Simulation summary

1. regular Al-O bond near the Al2O3/4H-SiC(0001) interface, 1.3 Å into the amorphous Al2O3 from interface 1, the Si face, (0001), of 4H-SiC against Al2O3, total charge 0, reaction: among the atoms of Al-O + HF, a step that breaks O-H and forms O-H: r2SCAN+rVV10 (remark: one path at one site in one model; not checked against measurements) E_IS relative to neutral site + HF(g) -1.12 eV, E_FS relative to neutral site + HF(g) -0.73 eV
2. intact Si–N bond close to the Si3N4/polar-face Al0.25Ga0.75N interface, 1.1 Å into the amorphous Si3N4 from interface 2, the N face, (000-1), of Al0.25Ga0.75N against Si3N4, total charge 0, reaction: Si-N + HF → Si-F + H-N: HISS (remark: one path at one site in one model; the bonds that change differ from those named; may include a change elsewhere in the stack; not checked against measurements) E_IS relative to neutral site + HF(g) -0.33 eV, energy of the transition state with respect to the neutral site plus free HF 2.74 eV, E_FS relative to neutral site + HF(g) -1.12 eV
3. a regular Al-O bond near the interface of Al2O3 on Ge(001), 0.9 Å into the amorphous Al2O3 from interface 1, the upper (001) face of Ge against Al2O3, total charge 0, reaction: Al-O + HF → Al-F + H-O: hybrid DFT (HSE06) (remark: one path at one site in one model; not checked against measurements) E_IS relative to neutral site + HF(g) -0.25 eV
4. an O vacancy near the interface of SiO2 on the polar faces of 4H-SiC (model 3), 0.6 Å into the amorphous SiO2 from interface 2, the C face, (000-1), of 4H-SiC against SiO2, total charge 0, reaction: Si-C + HF → Si-F + H-C: r2SCAN+rVV10 (remark: one path at one site in one model; may include a change elsewhere in the stack; not checked against measurements) E_IS relative to neutral site + HF(g) -0.28 eV, energy of the transition state with respect to the neutral site plus free HF 2.20 eV, E_FS relative to neutral site + HF(g) -1.09 eV